Q: What does PBEsol give for a (211)-oriented surface of TiIrGe [Ima2, No. 46]?
A: The specific surface energy is 1.9 J/m2.

Task: estimate the r2SCAN result for a (110)-oriented surface of Fe₇Au [Im3̄m, No. 229].
Answer: specific surface energy 2.0 J/m2

Q: What does r2SCAN+rVV10 give for the (10-2) surface of BaBiSb [P21/m]?
A: The specific surface energy is 0.5 J/m2.

Q: What does r2SCAN give for a (101̄0)-oriented surface of ZrMoP [P6̄2m, No. 189]?
A: The specific surface energy is 2.3 J/m2.